DFT results

Calculations on the complex formed by Mg-site Na and an O vacancy in cubic magnesium oxide (Fm-3m) (charge -1) with r2SCAN (remark: leaves out electrons in basins with no nucleus) yield a Mg Bader charge averaged over 4 atoms located 2.4 Å from the center of the defect of 1.63 e, an O Bader charge averaged over 4 atoms located 2.5 Å from the center of the defect of -1.66 e, a Mg Bader charge averaged over 5 atoms located 3.1 Å from the center of the defect of 1.66 e, an O Bader charge (one atom, 3.3 Å from the defect center) of -1.66 e, a Mg Bader charge (one atom, 3.8 Å from the defect center) of 1.67 e and a Mg Bader charge averaged over 3 atoms located 4.4 Å from the center of the defect of 1.67 e.